{"formula": "Rb2RhF6(11-20) surface", "sg": "P-3m1, trigonal", "case": "slab thickness = 11.8 Å", "xc": "DFT-HSE06", "calculated Eg [eV]": 1.22}
{"formula": "LaScNi2Ga2", "sg": "P-3m1, trigonal", "xc": "HSE12s", "calculated Eg [eV]": 0.00}
{"formula": "LiBeN(001) surface", "sg": "P21/c, monoclinic", "case": "slab thickness = 9.4 Å", "xc": "HISS", "calculated Eg [eV]": 3.13}
{"formula": "Sc3As2S", "case": "(010) slab, thickness ≈ 8 Å, Ga substituted for the outermost Sc", "xc": "DFT-PBEsol", "calculated Eg [eV]": 0.00}